{"formula": "N impurity at the Σ17 (410)/[001] symmetric tilt boundary of fcc Cu", "case": "1.26 solute atoms per nm²", "xc": "DFT (PBEsol)", "remark": "the same calculation in r2SCAN missed its lab check", "most negative segregation energy among the sites, from the most stable site in bulk Cu (negative = attractive) [eV]": -1.02}
{"formula": "cobalt diffusion along the CSL heterointerface of Cu(111) and β-phase Si3N4(0001)", "case": "matched at 9:1 surface cells, rotated by 0°, Si3N4 strained by -0.3% and -0.3%", "xc": "r2SCAN meta-GGA", "remark": "this method missed its lab check; an idealized interface", "E_segr vs the solute in its ground-state site in bulk Cu (<0 = bound) [eV]": -0.25}